{"compound": "trigonal AuPd", "space_group": "P-3m1, trigonal", "method": "LDA", "density of states within about 0.2 eV of the Fermi level [states/eV per atom]": 1.067, "mean Fermi velocity [10⁵ m/s]": 3.346}
{"compound": "orthorhombic SrO2", "space_group": "Cmcm, orthorhombic", "method": "PBEsol+D3", "remark": "doubtful: it relaxed to a cell whose proportions differ from the given one's by over 8%", "formation energy [eV per atom]": -2.1, "experimental value": "SrO2 (I4/mmm): formation enthalpy -633.4 kJ/mol (298 K)"}
{"compound": "tetragonal MgBaSbF", "space_group": "P4/nmm, tetragonal", "method": "GGA-PBEsol", "remark": "doubtful", "mean electronic relative permittivity": 7.248, "long-wavelength refractive index (mean over directions)": 2.692}
{"compound": "orthorhombic Zn5CaO6", "space_group": "C222, orthorhombic", "method": "r²SCAN", "calculated band gap [eV]": 1.7}